At the DFT-r2SCAN level, La3GdO (space group P4/mmm) shows a compression modulus of 48 GPa.

According to HSE06+D3, La2GeBr2 (space group R-3m) (on the lattice of La2SnBr2) has a calculated electronic band gap of 1.02 eV.

At the DFT-PBEsol level, Pt5Fe (space group Cmmm) shows a net magnetization of 0.75 Bohr magnetons per atom.

At the DFT-r2SCAN level, WSc6O12 (space group R-3) ((0001) biaxial strain, ε = +1.2%) shows a calculated electronic band gap of 3.55 eV.